{"formula": "RbCsMgCl4", "sg": "#107", "xc": "optB88-vdW", "remark": "doubtful: it includes the strain energy of another functional's geometry", "ΔE_f [eV per atom]": -2.25}
{"formula": "NbMo2CN2", "sg": "#38", "xc": "GGA-PBEsol", "ΔE_f [eV per atom]": -0.74}
{"formula": "Tl2CaF4", "sg": "I4/mmm", "xc": "DFT-LDA", "ΔE_f [eV per atom]": -2.73}
{"formula": "Cu2InGaO4", "sg": "#58", "xc": "DFT-LDA", "ΔE_f [eV per atom]": -1.49}
{"formula": "CaPb2SnTe4", "sg": "#123", "xc": "GGA-PBEsol", "ΔE_f [eV per atom]": -0.66}
{"formula": "BeCd4SeTe4", "sg": "#44", "xc": "LAK", "remark": "doubtful: it includes the strain energy of another functional's geometry", "ΔE_f [eV per atom]": -0.54}
{"formula": "NbAg5", "sg": "#123", "xc": "HSE", "ΔE_f [eV per atom]": 0.13}
{"formula": "BaZrP2O8", "sg": "P-3m1", "xc": "r²SCAN", "ΔE_f [eV per atom]": -3.07}
{"formula": "ScNbGe", "sg": "#129", "xc": "GGA-PBEsol", "ΔE_f [eV per atom]": -0.69}
{"formula": "AgInSn", "sg": "#8", "xc": "PET-OMat-S (machine-learned potential)", "ΔE_f [eV per atom]": 0.04}
{"formula": "MgHg2Te3", "sg": "#44", "xc": "OFR2", "ΔE_f [eV per atom]": -0.40}
{"formula": "In5Ga2P5As2", "sg": "#160", "xc": "r²SCAN", "ΔE_f [eV per atom]": -0.39}